Simulation summary

Calculations on Cu2F5Ni (Cmcm) with r²SCAN+U yield a number of electrons in occupied 3d states per Cu atom of 9.5, a mean energy of the filled copper 3d states measured from the Fermi level of -2.89 eV, a number of electrons in occupied 3d states per Ni atom of 8.1, a mean energy of the filled nickel 3d states measured from the Fermi level of -4.37 eV, a number of electrons in occupied 2p states per F atom of 5.7 and a mean energy of the filled fluorine 2p states measured from the Fermi level of -5.89 eV.
With DFT-r2SCAN, we obtain for AlCo2Sn3Y2 (Cm) a number of electrons in occupied 5s states per Sn atom of 1.3, a mean energy of the filled tin 5s states measured from the Fermi level of -8.07 eV, a number of electrons in occupied 5p states per Sn atom of 2.8 and a mean energy of the filled tin 5p states measured from the Fermi level of -3.45 eV.
Calculations on F5KRh (Imma) with DFT-r2SCAN yield a number of electrons in occupied 3p states per K atom of 6.0, a normalized first moment of the occupied K 3p projected density of states about the VBM of -10.75 eV, a number of electrons in occupied 4d states per Rh atom of 6.6, a normalized first moment of the occupied Rh 4d projected density of states about the VBM of -3.19 eV, a number of electrons in occupied 2p states per F atom of 5.5 and a normalized first moment of the occupied F 2p projected density of states about the VBM of -3.53 eV.
With DFT-r2SCAN, we obtain for LaY2Ni9 (R-3m) a number of electrons in occupied 3d states per Ni atom of 8.8 and a mean energy of the filled nickel 3d states measured from the Fermi level of -1.91 eV.
Calculations on GaOSY3 (P2_1/m) with DFT-r2SCAN yield a number of electrons in occupied 2p states per O atom of 4.9, a mean energy of the filled oxygen 2p states measured from the Fermi level of -5.54 eV, a number of electrons in occupied 3p states per S atom of 4.7 and a mean energy of the filled sulfur 3p states measured from the Fermi level of -4.88 eV.
With DFT-r2SCAN, we obtain for Ge2In2Sr3 (Immm) a number of electrons in occupied 5s states per In atom of 1.2, a mean energy of the filled indium 5s states measured from the Fermi level of -6.00 eV, a number of electrons in occupied 5p states per In atom of 2.5, a mean energy of the filled indium 5p states measured from the Fermi level of -2.51 eV, a number of electrons in occupied 4s states per Ge atom of 1.5 and a mean energy of the filled germanium 4s states measured from the Fermi level of -8.20 eV.
With r²SCAN+U, we obtain for CaMoNiO9P2 (Pnma) a number of electrons in occupied 2p states per O atom of 5.1 and a normalized first moment of the occupied O 2p projected density of states about the VBM of -4.60 eV.
With DFT-r2SCAN, we obtain for HfIr2LaNb (I-4m2) a number of electrons in occupied 5d states per La atom of 2.1, a mean energy of the filled lanthanum 5d states measured from the Fermi level of -2.31 eV, a number of electrons in occupied 4f states per La atom of 0.2, a mean energy of the filled lanthanum 4f states measured from the Fermi level of -2.06 eV, a number of electrons in occupied 5d states per Hf atom of 3.0 and a mean energy of the filled hafnium 5d states measured from the Fermi level of -2.72 eV.